Computed values

Crystal; Symmetry; Method; Remark; net spin moment [μB/atom]
WN18; P-3, #147; r2SCAN+rVV10; -; 0.00
MnRhGe; Pnma; r2SCAN; -; 1.31
Ni3YGe2; C2/m, #12; r2SCAN; the magnetic order is undecided; 0.06
CdMgSeS; P3m1, #156; r2SCAN; -; 0.00
InMoHf2; P4/mmm, #123; r2SCAN+rVV10; -; 0.00
InSb2S4I; C2/m; r2SCAN+rVV10; -; 0.00
AlLaRaO4; P212121, #19; r2SCAN; -; 0.00
SnZn2GeN4; Pmn21, #31; HSE06; -; 0.00
BiAgTe; C2/m, #12; r2SCAN+rVV10; -; 0.00
In2Ir2La; P4/nmm, #129; r2SCAN; -; 0.00
Ti3ScN4; Cmmm, #65; r2SCAN; -; 0.00
TaAg24P7Se32; Cm, #8; r2SCANh; -; 0.00
Ba3In4Bi4; Immm; r2SCANh; -; 0.00
Ti6CN; P-31c; PBEsol; -; 0.00
ZnIrZr2; Fm-3m, #225; r2SCAN; -; 0.00
Ir7NiN16; P1, #1; r2SCAN; -; 0.00
Nb3HfC; Pnma, #62; r2SCAN; -; 0.00
SnScNaO4; Pmc21, #26; r2SCAN+rVV10; -; 0.00
Li4CuAgGe2; I-42d; r2SCAN+rVV10; -; 0.00
orthorhombic perovskite UBaO3; -; r2SCAN; the magnetic order is undecided; 0.40
Al2Ag2TeSe3; C2, #5; HSEsol; -; 0.00
CdBa2B6O12; R-3, #148; r2SCAN; -; 0.00
GaAlTe3; Cc; HSE06; -; 0.00
FeZr6Te2; P-62m, #189; r2SCAN; the magnetic order is undecided; 0.15